DFT results

We ran rev-vdW-DF2 on the reaction NH3* → NH2* + H* on Mo(110) precovered with 1.7 acac per nm² (1.75 nm² cell, acac: acetylacetonate) (remark: this method missed its lab check on clean surfaces' barriers; the search may have missed a lower arrangement of the layer; the clean surface's cell may differ in width) and found that its transition-state destabilization relative to the clean surface, both energies referenced to the gas (positive = less stable) is 0.12 eV.
We ran r2SCAN+rVV10//rev-vdW-DF2 on the reaction Rh(EtCp)(chd)* → Rh(chd)* + (EtCp)* on Rh(211) precovered with 7.9 NH per nm² (1.78 nm² cell, chd: 1,3-cyclohexadiene) (remark: the same calculation in rev-vdW-DF2 missed its lab check on clean surfaces' barriers; only an estimate, as no saddle converged; the slab's lower magnetic state isn't used; it binds differently on the clean surface; the clean surface's value is doubtful) and found that its transition-state destabilization relative to the clean surface, both energies referenced to the gas (positive = less stable) is 4.07 eV.
We ran optB88-vdW//rev-vdW-DF2 on the reaction Ti(CH3)Cl3* → Ti(CH2)Cl3* + H* on Al-terminated γ-TiAl(110) precovered with 8.8 CH3 per nm² (cell cross-section 1.37 nm^2) (remark: the same calculation in rev-vdW-DF2 missed its lab check on clean surfaces' barriers; the layer has a lower arrangement that the search missed; the surface itself rearranges; the search may have missed a lower arrangement of the layer; may include a further rebuilding of the surface; the layer is metastable; only an estimate, as no saddle converged) and found that its transition-state destabilization relative to the clean surface, both energies referenced to the gas (positive = less stable) is 1.28 eV.
We ran RPBE//rev-vdW-DF2 on the surface reaction SiCl4* → SiCl3* + Cl* on CoSi (100), Co/Si-terminated, carrying 1.9 Cp per nm² beforehand (cell cross-section 1.56 nm^2) (remark: DFT didn't follow the whole path; the clean surface's cell may differ in width) and found that its transition-state destabilization relative to the clean surface, both energies referenced to the gas (positive = less stable) is -0.07 eV.
When Ru(CO)4* dissociation into Ru(CO)3* and CO* on O-precovered Ru(0001) (5.9 O/nm²) (cell cross-section 1.02 nm^2) is calculated with RPBE//rev-vdW-DF2 (remark: the layer rearranges into a higher form than its reference, and a lower one may exist; the clean surface's value is doubtful), the transition-state destabilization relative to the clean surface, both energies referenced to the gas (positive = less stable) is 1.17 eV.
We ran rev-vdW-DF2 on the SiH3CH3* → CH3* + SiH3* step on Si-terminated C54 TiSi2(111) at an I pre-coverage of 5.9 nm⁻² (cell cross-section 1.36 nm^2) (remark: this method missed its lab check on clean surfaces' barriers; the layer has a lower arrangement that the search missed; DFT didn't follow the whole path; it binds differently on the clean surface) and found that its transition-state destabilization relative to the clean surface, both energies referenced to the gas (positive = less stable) is 0.87 eV.
We ran r2SCAN+rVV10//rev-vdW-DF2 on H loss from SiH2I2* to give SiHI2* and H* on the Si-terminated (10-12) facet of TaSi2 already carrying 11.8 Si adatoms per nm² (cell cross-section 1.53 nm^2) (remark: the same calculation in rev-vdW-DF2 missed its lab check on clean surfaces' barriers; it binds differently on the clean surface; the clean surface's value is doubtful) and found that its transition-state destabilization relative to the clean surface, both energies referenced to the gas (positive = less stable) is 0.89 eV.
We ran optB88-vdW//rev-vdW-DF2 on SiH2Cl2(ads) → SiH2Cl(ads) + Cl(ads) on Si-terminated NiSi2(111), PF3-precovered at 1.7 nm⁻² (cell cross-section 1.15 nm^2) (remark: the same calculation in rev-vdW-DF2 missed its lab check on clean surfaces' barriers; only an estimate, as no saddle converged) and found that its transition-state destabilization relative to the clean surface, both energies referenced to the gas (positive = less stable) is -0.17 eV.